DFT results

TiN (100), bare, reaction Ru(tmm)(CO)3 → Ru(tmm)(CO)2* + CO* (Ru(tmm)(CO)3 = tricarbonyl(trimethylenemethane)ruthenium) at a full inhibitor layer of 1,2,4-triazole (bound by triazole → C2H2N3* + ½ H2; 5.6 per nm²), less one molecule per cell,, 1.78 nm² periodic slab model | rev-vdW-DF2//r2SCAN+rVV10 (remark: not checked against measurements; its electronic state is in doubt) | ΔE, separated reactants → adsorbed products: -0.26 eV
calcium fluoride (CaF₂) (Fm3̄m, #225), F-site As | r2SCAN | Bader charge of the As atom in charge state +4: 2.10 e | Bader charge of the As atom in charge state +3: 1.43 e | Bader charge of the As atom in charge state +2: 0.73 e | Bader charge of the As atom in charge state +1: 0.04 e | Bader charge of the As atom in charge state 0: -0.57 e | Bader charge of the As atom in charge state -1: -1.25 e